First-principles data

We ran r2SCAN+rVV10 on a Bi3 Pb4(14-52) slab (P63/m, No. 176) and found that its vacuum work function is 3.92 eV.
We ran HSE06 on Al2 Ba3 Sb4 (C2/m, No. 12) and found that its net magnetic moment μ is 0.00 Bohr magnetons per atom.
We ran r2SCAN with independent particles and HSE06's gap, where absorption reaches 1 per μm on Ba13GeO14 (P21/m) (gap: HSE06, wavelength: 589, thickness: 500) (remark: 0.39 eV above the gap) and found that its threshold energy hν for an absorption coefficient of 1 per micron is 1.50 eV.
We ran r2SCAN on Ca2 Sb1 (I4/mmm, No. 139) and found that its G-modulus is 29 GPa and its E is 70 GPa.
When B1 O5 Sc1 Ti1 (Cc, No. 9) (temperature: 300, grain: 20) is calculated with r2SCAN, the LTC in the direction of easiest heat flow at 300 K from the phonon Boltzmann equation at the r2SCAN level is 6.13 W/mK, the isotopically pure average lattice thermal conductivity at 300 K (r2SCAN, BTE) is 5.34 W/mK, the four-phonon contribution to the total scattering rate of heat-carrying phonons at 300 K (BTE, r2SCAN) is 6.0 %, the phonon mean free path at 50% cumulative lattice thermal conductivity at 300 K (BTE, r2SCAN) is 22.3 nm, the r2SCAN-BTE κl ∥ a at 300 K is 5.99 W/mK and the r2SCAN lattice thermal conductivity κL in the b direction at 300 K from the phonon Boltzmann equation is 4.54 W/mK.
When a C1 N1 Ti3(010) slab (C2/m, No. 12) is calculated with r2SCAN, the vacuum work function is 3.37 eV.
We ran r2SCAN+U on O6 Ti2 V1 (P42/mnm, No. 136) and found that its theoretical density is 4.37 g/cm^3 and its formation energy with respect to competing phases is 21 meV per atom.
We ran r2SCAN's bands fitted to HSE06's (with spin-orbit coupling) on Ca7Sn2Bi2 (R-3m) (temperature: 900, bands: hse06, carriers: holes, doping: 19) and found that its input bandgap (HSE06+SOC) is 0.93 eV.